Simulation summary

the gas-phase ion-pair formation e⁻ + In(OMe)2 → In(OMe)⁺ + OCH3⁻ + e⁻ was studied in r²SCAN-D4//ωB97X-D3(BJ) (remark: not checked against measurements), where its thermochemical threshold energy at 0 K equals 8.04 eV. Within rev-vdW-DF2, the band of the C-C stretch of CH3 bonded to C (mixed with the N-C stretch of CH3 bonded to N; one mode per cell) at the reacting site after the step O-H* + Hf(NEtMe)4 → O-Hf(NEtMe)3* + HNEtMe on amorphous SiO2 with 4.1 OH per nm² (1.5 nm² cell) (remark: such values missed their lab check in r2SCAN+rVV10; one small patch, and a learned potential made the glass; the product may have lower forms) is found to have a harmonic wavenumber of 1016 cm-1.